| formula | space group | system | method | remark | result |
|---|---|---|---|---|---|
| C11b-MoSi2 (114)[1-10] STGB with interstitial O | - | one solute atom per 0.81 nm² | DFT (r2SCAN) | not checked against measurements | segregation energy of the most favorable segregation site, with respect to an interstitial site in bulk MoSi2 (negative for binding) -2.86 eV |
| VBr2 | C2/m, no. 12 | - | rev-vdW-DF2 | not checked against measurements; open d shells are described poorly without a U | formation energy from the elements (from solid V and Br₂ gas) -1.06 eV/atom |
| GaSrGe | P63/mmc, no. 194 | r2SCAN structure | HSE06 + Boltzmann transport with a constant mean free path | not checked against measurements | orbital contribution to the transverse MR ratio (3-axis avg., B·λ = 100 T·nm) 0.68 %; orbital contribution to the transverse MR ratio (3-axis avg., B·λ = 1000 T·nm) 31 %; longitudinal Lorentz-force magnetoresistance Δρ/ρ_0 (three-axis mean, B × mean free path = 100 T nm) 0.26 %; longitudinal Lorentz-force magnetoresistance Δρ/ρ_0 (three-axis mean, B × mean free path = 1000 T nm) 11 % |
| monoclinic HfO2 | - | complex of H at an interstitial site and F at an interstitial site, net spin 1 μB at charge +1 and 0 μB at charge 0 | hybrid DFT (HSE06) | such values missed their lab check | effective phonon energy at charge +1, +1/0 configuration coordinate 29 meV; relaxation energy in charge state 0, from the equilibrium geometry of charge state +1 1.68 eV; Huang-Rhys parameter for charge state 0, from the relaxed geometry of charge state +1 48; effective phonon energy at charge 0, +1/0 configuration coordinate 32 meV; PL FWHM (0 K, electron capture, initial charge +1) 0.61 eV |
| α-cristobalite SiO2(101) with 4.9 single silanols per nm² | - | reaction O-Zr(NMe2)3* → O-ZrH(NMe2)2* + MeN=CH2 (β-hydride elimination; following O-H* + Zr(NMe2)4 → O-Zr(NMe2)3* + HNMe2; the grafted Zr is bonded to one O and one OH of the surface), 1.63 nm² cell | transition-state theory on r2SCAN+rVV10 | not checked against measurements; the products lie above the transition state | log k (base 10, s⁻¹), 100 °C -8.5; log k (base 10, s⁻¹), 200 °C -4.1; log k (base 10, s⁻¹), 300 °C -1.2; log k (base 10, s⁻¹), 400 °C 0.8 |
| reaction Ir(acac)(CO)2* → Ir(CH3C(O)CC(CH3)O)(CO)2* + H* on Ir(111) precovered with 7.4 O per nm² | - | 1.61 nm² cell, acac: acetylacetonate | rev-vdW-DF2 | - | d(C–H) at the transition state for the bond being cleaved 1.51 angstrom; imaginary frequency of the transition state (magnitude, rigid slab) 697 1/cm; q_Bader(ads) at the TS 0.03 e; E_ZPE(TS) − E_ZPE(IS) -0.19 eV |
| non-crystalline InGaZnO4 | - | O atom (bonded to 1 In and 2 Zn; 3.82 Å from the defect) at interstitial H (charge -1; as a hydroxyl; nearest metals Ga at 2.4 Å, Ga at 2.4 Å, Zn at 2.6 Å, Zn at 3.1 Å and Zn at 3.1 Å) | DFT (r2SCAN) | such values missed their lab check; a learned potential made the glass; metals trap two of the electrons, and in HSE06 such forms are almost never as stable as charge +1; includes a lasting rearrangement of the glass | C_Q(¹⁷O) 3.06 MHz; electric field gradient asymmetry parameter 0.30 |
| a free-standing (110) film of 8 cation layers cut from tetragonal (P42/nmc) ZrO2 | - | indexed on a 3.6 × 3.6 × 5.2 Å cell, in-plane lattice relaxed, with areas as cut, bare | r2SCAN on r2SCAN+rVV10 geometries | not checked against measurements | E_surf (mean of both faces) 1.70 J m-2; ΔE vs. bulk monoclinic (P21/c) 430.9 meV per cation; bulk energy of the parent phase with respect to monoclinic P21/c bulk 79.8 meV per cation; absolute vacuum-level difference between the two surfaces 0.01 eV |
| the gas-phase dissociative electron attachment e⁻ + CF3OH → CF2OH⁻ + F | - | parent molecule: trifluoromethanol | ωB97M-V//ωB97X-D3(BJ) | not checked against measurements | thermochemical onset at 0 K 4.10 eV |
| gas-phase reaction AlHMe2 + H2O → AlMe2(OH) + H2 | - | - | CCSD(T)//PBE0-D3(BJ) | not checked against measurements; the reactants first form a complex; the barrier from the reactants' complex may be much higher | one-step activation enthalpy at 298 K relative to the separated reactants -21.7 kJ mol⁻¹ |
| Mg-substituted ZnO in the layered hexagonal phase, kept flat, with Mg at 4.17% cation-site occupancy | - | stress-free, one quasi-random Zn46Mg2O48 cell | HSE06 on r2SCAN+rVV10 geometries | not checked against measurements | ΔE vs. wurtzite (B4) 123.8 meV per formula unit |
| the gas-phase dissociative ionization e⁻ + (CF3CO)2O → CF3CO2⁺ (as loosely held pieces) + CF3CO + 2 e⁻ | - | parent molecule: trifluoroacetic anhydride | B2GP-PLYP-D3(BJ)//ωB97X-D3(BJ) | this method's mean absolute error is over its lab check's limit | thermochemical onset at 0 K 11.22 eV |
| GeSi3 | P-4m2, no. 115 | Ta at an interstitial site, an ordered alloy | DFT (r2SCAN) | the spin is unsure; a lower state may be missing | number of unpaired electrons in the 0 charge state 1; μ_Ta in the PAW sphere at defect charge state q = 0 0.28 μB |
| the gas-phase dissociative electron attachment e⁻ + InCl2(OEt) → InCl2 + OEt⁻ | - | - | r2SCAN-D4//ωB97X-D3(BJ) | not checked against measurements | thermochemical onset at 0 K 1.16 eV |
| the aqueous cleavage of the Ge-O bond of Ge(GeH3)3-OH (a cluster model of germanium) by HF2⁻ | - | 3 further explicit waters, etchant at 1 mol/L, associative path | ωB97M-V/SMD//B3LYP-D4 | this method missed its lab check; the change with temperature is unreliable | Gibbs free energy of activation ΔG‡ at 80 °C for the greatest climb from the reactants or any previously reached minimum 65.8 kJ mol⁻¹; log10 of the pseudo-first-order Eyring rate constant per bond in s⁻¹ at 80 °C and 1 mol/L etchant 3.1 |
| gas-phase dissociative electron attachment e⁻ + Si(O)Me2 → Si(O)Me⁻ + CH3 | - | - | B2GP-PLYP-D3(BJ)//ωB97X-D3(BJ) | not checked against measurements | thermochemical onset at 0 K 1.74 eV |
| clean W(110) | - | reaction Ru(EtCp)2 → C14H17Ru* + H* (by C-H scission; Ru(EtCp)2 = bis(ethylcyclopentadienyl)ruthenium) at a full inhibitor layer of butanethiol (bound by BuSH → C4H9* + S* + ½ H2; 2.7 per nm²), 1.48 nm² cell | r2SCAN+rVV10 | not checked against measurements; an unconfirmed saddle; the inhibitors move aside, over an unknown barrier | energy of the transition state with respect to the separated reactants 0.73 eV; ΔE‡ (from the adsorbed state) 1.66 eV; shift of the transition-state energy by the inhibitor, inhibited less uninhibited surface, each at its best site 4.76 eV |
| CH3C(O)CC(CH3)O adsorbed on Ru/Si-terminated CsCl-type RuSi(110) | - | - | r2SCAN+rVV10//rev-vdW-DF2 | the same calculation in rev-vdW-DF2 missed its lab check | energy of formation from CH4(g), H2O(g) and H2(g) 5.43 eV |
| GaN/Si3N4 heterostructure formed on the polar surfaces of GaN | - | N atom (bonded to 1 Si at 1.75 Å and 3 Ga at 1.93 to 2.02 Å; 0.8 Å into the GaN from the interface at the N face (000-1) of GaN) in a stack | PBEsol ΔSCF on HSE06 geometries | atoms' shifts narrowly missed their lab check; one small model of the interface | N 1s binding energy shift relative to the average inside the GaN layer 0.47 eV; initial-state component of the nitrogen 1s chemical shift from the mean peak position inside the GaN 0.24 eV; ΔBE(N 1s) from final-state screening (vs. GaN interior average) 0.23 eV |
| clean Ru(0001) | - | reaction HfCp(NMe2)3 → C11H22HfN3* + H* (by C-H scission; HfCp(NMe2)3 = (cyclopentadienyl)tris(dimethylamido)hafnium) at a full inhibitor layer of ethanethiol (bound by EtSH → C2H5S* + ½ H2; 6.3 per nm²), less one molecule per cell,, 1.57 nm² cell, gas at 10 Pa | transition-state theory on r2SCAN+rVV10 | not checked against measurements; an unconfirmed saddle; other bonds change too; the inhibitors move aside, over an unknown barrier; with estimated vibrations | log10(k_rev/s⁻¹) at 250 °C 6.4 |
| a-InGaZnO (In:Ga:Zn = 2:2:1) | - | O atom (bonded to 2 In and 1 Ga; 3.28 Å from the defect) at interstitial H (charge +1; as a hydroxyl; nearest metals Ga at 2.4 Å, In at 2.5 Å, Zn at 2.8 Å, Ga at 2.9 Å and In at 3.4 Å) | DFT (r2SCAN) | such values missed their lab check; a learned potential made the glass; the sign means little, as η is near 1 | C_Q(¹⁷O) -4.38 MHz; electric field gradient asymmetry parameter 0.94 |
| rutile TiO2 supercell (8 formula units) containing 1 interstitial Li plus 1 Al substituting for Ti | - | lowest arrangement found, stress-free, space group P1, the ideal rutile cell's axes a ≤ b, single domain at 0 K and fixed strain | DFT (PBEsol) | the same calculation in r2SCAN+rVV10 missed its lab check; the cell is polar, so this may be a frozen ferroelectric's response; undoped rutile TiO2 comes out much too soft | minimum eigenvalue of the total (electronic + ionic) dielectric tensor 51.8; second-largest eigenvalue of the total (electronic + ionic) dielectric tensor 70.0; ε_static (largest eigenvalue) 118 |
| clean Rh(111) | - | Cl atom (bonded to Hf) of intact adsorbed HfCl4, coverage 1.01 per nm² | r2SCAN+rVV10 | - | length of the Cl–Hf bond 2.34 angstrom; Δz above the uppermost heavy atom of the adsorbate-free surface 3.8 angstrom |
| hydroxyl-terminated bixbyite Y2O3(111) with 3.1 bridging OH groups per square nanometer | - | Mo atom (in ClMoO2; bonded to 2 O and Cl, and to O of the surface) of the adsorbed product of the step O-H* + MoO2Cl2 → O-MoO2Cl* + HCl, coverage 0.52 per nm² | r2SCAN on r2SCAN+rVV10 geometries | the product may have lower forms | Bader charge on Mo in the ground state 2.55 e |
| free-standing (010) slab of monoclinic (P21/c) Hf0.5Zr0.5O2 with 6 cation layers | - | Hf and Zr in alternate planes, 2×1 cell, bare | r2SCAN+rVV10 | not checked against measurements | surface excess stress parallel to the cell edge of length 10.21 Å (positive values indicate tension) 0.86 N/m; surface stress in the in-plane direction orthogonal to the 10.21 Å edge of the surface cell (positive values tensile) 4.86 N/m; magnitude of the surface stress f_xy (x along the 10.21 Å cell edge) 0.38 N/m |
| gas-phase dissociation Zn(CH2tBu)Cl → Zn(CH2tBu) + Cl | - | - | ωB97M-V//ωB97X-D3(BJ) | not checked against measurements | ΔE_diss(0 K) 4.70 eV |
| aqueous [Fe(H2O)6]²⁺ ion | - | octahedral, quintet | B3LYP-D4/C-PCM with no outer waters | - | max. harmonic vib. freq. 3833 1/cm |
| AlRu | Pm-3m, no. 221 | vacancy-mediated Ag diffusion, on Ru's site, paired with a vacancy of Ru | PBEsol on r2SCAN geometries | the same calculation in r2SCAN missed its lab check; an upper bound | Q at fixed vacancy concentration 2.31 eV |
| YF3(010) surface | - | reaction Y* + 3 F* + 3 CH4(g) → Y vacancy + Y(CH3)3(g) + 3 HF(g) at a top Y atom (originally bonded to 8 F), 1.66 nm² cell | r2SCAN+rVV10 | this method missed its lab check on which materials etch | overall reaction energy per atom removed 14.86 eV |
| one O atom filling a single Ni vacancy 4.2 Å beneath the Al/Ni-terminated (110) facet of NiAl | - | O relaxes off the site | rev-vdW-DF2 | this method missed its lab check on pure metals | substitution energy with O referenced to gas-phase H2O minus H2 and Ni to ferromagnetic bulk Ni 1.08 eV |
| antipolar orthorhombic Pbca Hf0.5Zr0.5O2 with a silicon cation fraction of 6.25% | - | clamped to the polar phase's (001) plane at 0% biaxial strain, in its own lowest orientation, one quasi-random Hf15Zr15Si2O64 cell | DFT (LDA) | not checked against measurements; the monoclinic phase is strongly distorted | ΔE relative to the m-phase film 39.3 meV per formula unit |
| gas-phase reaction ZnMeF → ZnMe + F | - | - | a collision-limit estimate on PBE0-D3(BJ) | not checked against measurements | upper-bound log10 k(p→∞) at 200 °C, with k in s⁻¹ -40.4; upper-bound log10 k(p→∞) at 300 °C, with k in s⁻¹ -30.4; upper-bound log10 k(p→∞) at 400 °C, with k in s⁻¹ -23.4 |